Computed values

| Compound | Case | Theory | Remark | O 1s XPS binding energy shift (initial-state approximation) referenced to the mean of all O sites in the defect-free film [eV] | Initial-state chemical shift of the O 1s XPS binding energy from the same atom's defect-free value [eV] |
|---|---|---|---|---|---|
| InGaZnO₄ in a low-density amorphous state at 5.24 g/cm³ | O atom (bonded to 1 Ga and 2 Zn; to 1 In and 2 Zn without the defect; 2.41 Å from the defect) at an O vacancy (charge +2; the missing O was bonded to 2 Ga and 1 Zn; nearest metals Ga at 1.8 Å, Ga at 2.0 Å, Zn at 2.3 Å, Zn at 3.0 Å and Zn at 3.7 Å) | r²SCAN | not checked against measurements; a learned potential made the glass; includes a lasting rearrangement of the glass; without the cell's charged background, about 0.2 eV higher per unit of positive charge; with the core hole its sign may differ | -0.33 | 0.26 |